First-principles data

crystal & space group & system & theory & remark & result \\
\hline
TiTaC$_{2}$ (titanium tantalum carbide) & I4$_{1}$/amd & N on the C site, 1 out of 16 & r2SCAN-L & - & DOS near E$_{F}$ (about ±0.4 eV) 0.288 states/eV per atom \\
MgCd7Se4Te4 & Cm & close pair & PET-OMAD-S (machine-learned potential) & doubtful: the cells may differ in a second way, such as a distortion that only some of them made, so their differences needn't come from the stated change & pair association energy (negative favors association) -0.252 eV \\
Si$_{8}$C$_{7}$Ge & F$\bar{4}$3m & neutral Si antisite on the C site (site 1 of 2), supercell size: 64 atoms & r2SCAN meta-GGA & - & average outward breathing displacement of the defect's nearest neighbours 0.275 Å; maximum host-atom displacement 0.287 Å \\
PtPd$_{4}$Se$_{8}$ (platinum palladium selenide) & R$\bar{3}$m & Mo on the Pd site (site 1 of 2), Mo doping level: 6.25% & r2SCAN meta-GGA & - & lattice constant a 7.413 Å; cell length c 18.23 Å; atomic volume change ΔΩ/Ω$_{0}$ 0.395 % \\
rhombohedral NiMnLa$_{2}$O$_{6}$ & R$\bar{3}$ & Mg on the Ni site, 1 out of 4 & r2SCAN meta-GGA & - & total magnetic moment per cell 18 Bohr magnetons; highest spin magnetic moment among all atomic sites 2.770 Bohr magnetons \\
KPdH (potassium palladium hydride) & Cmcm & neutral missing Pd atom, 36-atom cell, chemical potentials of the pure elements & DFT-LDA & doubtful: it includes the strain energy of another functional's geometry & defect formation enthalpy ΔH$_{f}$ 0.43 eV \\
Fe2Ge & I4/mmm & (101) surface, 11.3 Å film & HISS & - & DOS near E$_{F}$ (about ±0.2 eV) 0.237 states/eV per atom; spin polarization near E$_{F}$ -15.50 %; highest spin magnetic moment among all atomic sites 3.152 Bohr magnetons \\
Ba$_{2}$SnBiO$_{6}$ (barium tin bismuth oxide) & Fm$\bar{3}$m & - & r2SCAN meta-GGA & - & DOS near E$_{F}$ (about ±0.4 eV) 0.108 states/eV per atom \\
Ti-Ni-Cu-Zn compound TiNiCuZn & F$\bar{4}$3m & Pt on the Cu site, 1 out of 8 & r2SCAN meta-GGA & - & DOS near E$_{F}$ (about ±0.4 eV) 0.627 states/eV per atom \\
Na2CdGeO4 & I-4 & neutral Ge-on-Cd antisite, 40-atom cell & r2SCAN meta-GGA & - & average outward breathing displacement of the defect's nearest neighbours -0.001 Å; maximum host-atom displacement 1.045 Å \\
SrCu2Se2 & P-3m1 & neutral Sr vacancy, 45-atom cell, from the pure elements & PBEsol+D3(BJ) & doubtful: it includes the strain energy of another functional's geometry & defect formation enthalpy ΔH$_{f}$ 4.55 eV \\
Ag$_{2}$MgGeS$_{4}$ (100) & I$\bar{4}$ & film thickness 8.5 Å & HISS & - & theoretical minimum direct energy gap 3.056 eV \\